Computed values

UFeGa (#189) was studied in AM05, where its total magnetic moment per atom equals 0.07 μB/atom.
Within DFT-r2SCAN, Zn<sub>6</sub>MnO<sub>8</sub> (#225) is found to have a total magnetic moment per atom of 0.20 μB/atom.